When dicalcium germanate in P-3m1 (temperature: 900) is calculated with hybrid DFT (HSE06), the HSE06 lattice thermal conductivity κ_lat in the c direction at 900 K from the phonon Boltzmann equation is 2.39 W/mK.